YTaO4 (I-4m2)
functional: PBE
remark: doubtful
electron effective mass: 0.49 m0

monoclinic Bi2Ni (No. 12), biaxially strained by -2.4% in the (001) plane, cell otherwise fixed
functional: PBEsol
density of states within about 0.2 eV of the Fermi energy: 0.464 states/eV per atom

B2 FeRh, biaxially strained by -4.5% in the (001) plane, cell otherwise fixed
functional: r2SCAN
magnetic moment per atom: 2.17 μB per atom
measured: unstrained FeRh (CsCl-type, Pm-3m): saturation moment per atom 1.85 μB (polycrystal, 52.0 at.% Rh; high-temperature ferromagnetic phase, extrapolated to 0 K, magnetization)

trigonal MoN2W (No. 164), ε_biax = +2.4% in the (0001) plane
functional: PBEsol
density of states within about 0.2 eV of the Fermi energy: 0.440 states/eV per atom
average Fermi velocity: 7.151 10⁵ m/s
total energy per atom referenced to zero strain: 24.27 meV per atom
⟨σ∥⟩ (tension positive): 15.94 GPa

orthorhombic Br4Na2Zn (No. 62)
functional: r2SCAN
computed smallest direct gap: 4.499 eV

ferroelectric orthorhombic HfO2, +1.6% [010] uniaxial strain, lateral dimensions fixed
functional: PBEsol
average nearest-neighbor distance: 2.067 Å
shortest center-to-vertex distance in the Hf coordination polyhedron: 2.040 Å
largest Hf–ligand distance in the first coordination shell: 2.232 Å

Ga4Al2P3N3 (Pm)
functional: PBE
remark: doubtful: it includes the strain energy of another functional's geometry
ΔHf: -0.46 eV per atom

rhombohedral FPSbTl (No. 160), +1.5% [1-100] uniaxial strain, lateral dimensions fixed
functional: rev-vdW-DF2
total energy per atom referenced to zero strain: 0.874 meV per atom
applied uniaxial stress (σ > 0 for tension): 1.058 GPa

orthorhombic InN5Sc4 (No. 71), ε_biax = -0.8% in the (010) plane
functional: PBE
electron effective mass: 0.31 m0

tetragonal Co2Ni3Si10 (No. 139), ε_biax = -0.75% in the (001) plane
functional: PBE
density of states within about 0.4 eV of the Fermi energy: 0.175 states/eV per atom
total energy per atom referenced to zero strain: 1.003 meV per atom
⟨σ∥⟩ (tension positive): -1.564 GPa

tetragonal F4FeTl2 (No. 91)
functional: r2SCAN
magnetic moment per atom: 0.00 μB per atom

K6ZnTe4 (P63mc)
functional: HSE06@PBE
computed band gap: 2.30 eV

monoclinic O8SbTaY2 (No. 8)
functional: PBE
computed smallest direct gap: 3.634 eV

tetragonal HgS2Zn (No. 123)
functional: PBEsol
V/N: 18.3 Å³/atom

tetragonal Hf2Li2O5 (No. 123)
functional: MACE-MPA-0 (machine-learned potential)
remark: without LO-TO splitting
top zone-centre optical mode: 782 cm-1

KSrCO3F (P-6m2), +3% uniaxial strain along [0001]
functional: PBE+D3(BJ)-ATM
electron effective mass: 0.61 m0